{"compound": "Co16 Ni13", "space_group": "I-43m", "method": "r²SCAN", "bulk modulus B0 [GPa]": 210}
{"compound": "AgBSe2", "space_group": "P-1", "method": "r²SCAN+rVV10", "bulk modulus B0 [GPa]": 17}
{"compound": "La4Al3Sn", "space_group": "Pmm2", "method": "r²SCAN", "bulk modulus B0 [GPa]": 50}
{"compound": "Ag6 Ba5 Sr1", "space_group": "Cmmm", "method": "r²SCAN", "bulk modulus B0 [GPa]": 26}
{"compound": "Ag2 Zn3", "space_group": "I4/mmm", "method": "r²SCAN", "bulk modulus B0 [GPa]": 104}
{"compound": "Mg2 Sb2 Sr1", "space_group": "P-3m1", "method": "r²SCAN+rVV10", "bulk modulus B0 [GPa]": 43}
{"compound": "Ba6 Ca8 Sr1", "space_group": "R-3", "method": "r²SCAN", "bulk modulus B0 [GPa]": 12}
{"compound": "Cl6 Cs2 In1 Li1", "space_group": "R-3m", "method": "r²SCAN+rVV10", "bulk modulus B0 [GPa]": 24}